Computed values

[r²SCAN+rVV10] C30H26CuN4O4 (space group P-1): mean Bader charge (N) = -1.33 e, mean Bader charge (H) = 0.10 e, mean Bader charge (Cu) = 1.17 e, mean Bader charge (C) = 0.22 e, mean Bader charge (O) = -1.25 e